First-principles data

## Ca2In5Ga in I4/mmm
DFT (r2SCAN) results
density of states within about 0.4 eV of the Fermi level: 0.459 states/eV per atom

## PuCu2Si2 in I4/mmm, Ag substituting for Cu, 1 in 10
HSE03 results
remark: not the ground state
density of states within about 0.4 eV of the Fermi level: 0.220 states/eV per atom
spin polarisation near the Fermi level: 5.50 %
net spin moment of the cell: 25.04 μB
largest spin moment on one atom: 4.745 μB

## VW in P4/nmm, (101) surface plane, 8.2 Å film
rev-vdW-DF2 results
density of states within about 0.2 eV of the Fermi level: 0.874 states/eV per atom

## Mn4Ga4Al3In in Imm2
MACE-MPA-0 (machine-learned potential) results
shear modulus (Hill average): 52.10 GPa
Young's modulus (Hill average): 128.5 GPa
highest zone-centre vibration of the computed cell: 299.9 cm⁻¹
energy of mixing from MnGaAl and MnGaIn in the Amm2 structure: 12.45 meV/atom
Poisson's ratio (Hill average): 0.233
longitudinal speed of sound in a polycrystal: 5.158 km/s

## VWRh6 in P-6m2
DFT-PBEsol results
density of states within about 0.4 eV of the Fermi level: 0.690 states/eV per atom

## Sr$_{4}$RuGaO$_{8}$ in Cmmm
hybrid DFT (HSE06) results
remark: not the ground state; doubtful
computed widest gap near the Fermi level: 2.251 eV

## CsThS$_{2}$F in P2$_{1}$/m, (010) surface plane, 4.2 Å film
hybrid DFT (HSE06) results
computed band gap: 3.6 eV

## AgAu$_{3}$In$_{8}$ in P422
hybrid DFT (HSE06) results
volume: 22 Å³ per atom

## Ti2AlC MAX phase in P63/mmc, Pb substituting for Al, 25% Pb
DFT (r2SCAN) results
density of states within about 0.4 eV of the Fermi level: 0.374 states/eV per atom

## Mn10Ge3Si3 in P-62m, neutral Mn vacancy (next to 3 Ge, 2 Mn and 3 Si), 32-atom cell, from the pure elements
MACE-MPA-0 (machine-learned potential) results
formation energy: 0.8 eV

## KAgReBr$_{3}$Cl$_{3}$ in P1
r2SCANh results
remark: doubtful
computed band gap: 2.3 eV

## HfPt$_{2}$NiSi$_{4}$ in Pm, neutral Hf on the Ni site, 32-atom cell
DFT-PBEsol results
density of states within about 0.4 eV of the Fermi level: 0.401 states/eV per atom